Ta2Mo4C3N3 [Cm]
functional: DFT (r2SCAN)
density: 10.92 g/cm³
energy above competing phases: 10 meV/atom
cohesive energy: 6.94 eV/atom
states at Fermi level: 0.13 per eV per atom

YCoC [P4_2/mmc]
functional: DFT (r2SCAN)
density: 5.79 g/cm³
energy above competing phases: 32 meV/atom
cohesive energy: 5.82 eV/atom
states at Fermi level: 0.46 per eV per atom

LiAgCdSnSe2S2 [C2]
functional: DFT (r2SCAN)
density: 4.66 g/cm³
energy above competing phases: 9 meV/atom
cohesive energy: 3.17 eV/atom

Ba2SrAu2Al2O5 [P1]
functional: DFT (r2SCAN)
density: 6.46 g/cm³
energy above competing phases: 93 meV/atom
cohesive energy: 5.39 eV/atom

CaIr3PtSn3Sb9 [R3]
functional: r²SCAN+rVV10
density: 9.21 g/cm³
cohesive energy: 4.40 eV/atom

Ca2LaInTe4 [Cmmm]
functional: DFT (r2SCAN)
density: 5.01 g/cm³
cohesive energy: 4.00 eV/atom

Er2Au2Sn [P4_2/mnm]
functional: DFT (r2SCAN)
density: 12.49 g/cm³
energy above competing phases: 38 meV/atom
states at Fermi level: 0.28 per eV per atom

Zr6CCl12 [R-3]
functional: DFT (r2SCAN)
density: 3.69 g/cm³
energy above competing phases: 45 meV/atom
cohesive energy: 4.97 eV/atom

sphalerite (ZnS)
functional: r²SCAN+rVV10
density: 4.18 g/cm³
cohesive energy: 3.35 eV/atom
experiment: density = 4.09 g/cm³ (sphalerite), cohesive energy = 609 kJ/mol, or 3.16 eV per atom (zinc blende)

ZnSb2 [I4122]
functional: r²SCAN+rVV10
density: 6.27 g/cm³
energy above competing phases: 77 meV/atom
cohesive energy: 2.40 eV/atom
states at Fermi level: 0.02 per eV per atom

Y2Hg9Ge4F24 [P-1]
functional: r²SCAN+D4
density: 7.23 g/cm³
energy above competing phases: 34 meV/atom
states at Fermi level: 0.05 per eV per atom

HfBeSn [P-6m2]
functional: optB86b-vdW
density: 9.76 g/cm³
energy above competing phases: 184 meV/atom
states at Fermi level: 0.13 per eV per atom

KNbWO6 [F-43m]
functional: r²SCAN+U
density: 5.76 g/cm³
energy above competing phases: 58 meV/atom

Tl2S [P6_3/mmc]
functional: optB86b-vdW
density: 7.98 g/cm³
experiment: Tl2S (carlinite, R-3): density = 8.1 g/cm³ (directly measured on natural mineral grains)

CaCdO2 [P4/mmm]
functional: DFT (r2SCAN)
density: 5.74 g/cm³
cohesive energy: 4.46 eV/atom

Pd7Ga2O10 [C2/m]
functional: DFT (r2SCAN)
density: 7.34 g/cm³
energy above competing phases: 44 meV/atom
cohesive energy: 4.22 eV/atom
states at Fermi level: 0.09 per eV per atom